magnesium impurity at the CSL Σ5 (310)[001] symmetric tilt boundary in fcc aluminum, solute replacing Al at 1.3 Å from the GB plane, coverage of 1 atom per 1.01 nm² by r2SCAN meta-GGA (remark: this method missed its lab check) => E_seg relative to a substitutional site in bulk Al (negative if bound) 0.11 eV